Calculated properties

[DFT-r2SCAN] N on O's site near the interface of Al2O3 on Al0.25Ga0.75N(0001), 1.1 Å into the amorphous Al2O3 from interface 2, the N face, (000-1), of Al0.25Ga0.75N against Al2O3, at a site bonded to 3 Al (remark: one site in one model; the same calculation in HSE06 missed its lab check): +1/0 CTL relative to the Al0.25Ga0.75N VBM = 0.17 eV, 0/-1 CTL relative to the Al0.25Ga0.75N VBM = 1.64 eV
[DFT-HSE06] N vacancy near the interface of SiO2 deposited on the polar faces of Al0.25Ga0.75N, 3.9 Å into the Al0.25Ga0.75N from interface 1, the metal face, (0001), of Al0.25Ga0.75N against SiO2, at a site bonded to 2 Al + 2 Ga (remark: one site in one model; a metastable level; includes a wider rearrangement of the stack; this method missed its lab check): +2/+1 CTL relative to the Al0.25Ga0.75N VBM = 0.56 eV, (+2/+1) charge transition level below the CBM of Al0.25Ga0.75N = 3.15 eV, ε(+2/+1) − E_VBM, a-SiO2 = 1.49 eV, energy from the +2/+1 transition level up to the amorphous SiO2 CBM = 5.98 eV